Computed values

Q: What does r2SCAN+rVV10 give for the reaction In* + TiCl4(g) → [1 Ti in In's place, with 1 Cl adsorbed]* + InCl3(g) at a top In atom (originally bonded to 5 O) on bare bixbyite In2O3(111) (1.78 nm² cell) (remark: not checked against measurements)?
A: The reaction energy of the conversion is -1.81 eV.

Task: estimate the rev-vdW-DF2//r2SCAN+rVV10 result for the reaction Ni* + TiF4(g) → [1 Ti in Ni's place, with 2 F adsorbed]* + NiF2(g) at a top Ni atom (originally bonded to 5 O) on clean (100) surface of NiO (cell area 1.38 nm²) (remark: not checked against measurements).
Answer: reaction energy of the conversion 1.69 eV

Task: estimate the rev-vdW-DF2//r2SCAN+rVV10 result for the reaction Ti* + SiCl4(g) → [1 Si in Ti's place]* + TiCl4(g) at a top Ti atom (originally bonded to 5 O) on bare rutile TiO2(110) (1.15 nm² cell) (remark: not checked against measurements; sensitive to the slab's thickness).
Answer: reaction energy of the conversion -0.30 eV

Q: What does HSE06-D3(BJ)//r2SCAN+rVV10 give for the reaction Sn* + NbF5(g) → [1 Nb in Sn's place, with 1 F adsorbed]* + SnF4(g) at a top Sn atom (originally bonded to 5 O) on clean rutile SnO₂(110) surface (cell area 1.29 nm²) (remark: not checked against measurements; sensitive to the slab's thickness)?
A: The reaction energy of the conversion is 0.61 eV.

Q: What does rev-vdW-DF2//r2SCAN+rVV10 give for the reaction Al* + NbF5(g) → [1 Nb in Al's place, with 2 F adsorbed]* + AlF3(g) at a top Al atom (originally bonded to 3 O) on amorphous Al₂O₃ with an unpassivated surface (cell area 1.11 nm²) (remark: not checked against measurements; one patch of a glass that a learned potential made)?
A: The reaction energy of the conversion is -1.52 eV.

Q: What does ωB97M-V//r2SCAN+rVV10 give for the reaction Mg* + GeCl4(g) → [1 Ge in Mg's place, with 2 Cl adsorbed]* + MgCl2(g) at a top Mg atom (originally bonded to 5 O) on clean (100) surface of MgO (cell area 1.41 nm²) (remark: not checked against measurements)?
A: The reaction energy of the conversion is 0.44 eV.

Task: estimate the RPBE//r2SCAN+rVV10 result for the reaction Hf* + 2 Zn(CH3)2(g) → [2 Zn in Hf's place]* + Hf(CH3)4(g) at a top Hf atom (originally bonded to 6 O) on m-HfO₂(1̄11), clean surface (cell area 1.31 nm²) (remark: not checked against measurements).
Answer: reaction energy of the conversion 5.39 eV

Task: estimate the HSE06-D3(BJ)//r2SCAN+rVV10 result for the reaction Ga* + GeCl4(g) → [1 Ge in Ga's place, with 1 Cl adsorbed]* + GaCl3(g) at a top Ga atom (originally bonded to 3 O) on bare (010) surface of β-Ga₂O₃ (cell area 1.37 nm²) (remark: not checked against measurements; the surface is metastable, as it has a lower form).
Answer: reaction energy of the conversion -1.63 eV

Q: What does r2SCAN+rVV10 give for the reaction Zn* + SiBr4(g) → [1 Si in Zn's place, with 2 Br adsorbed]* + ZnBr2(g) at a top Zn atom (originally bonded to 3 O) on bare (101̄0) face of hexagonal wurtzite ZnO (cell area 1.34 nm²) (remark: not checked against measurements)?
A: The reaction energy of the conversion is -3.68 eV.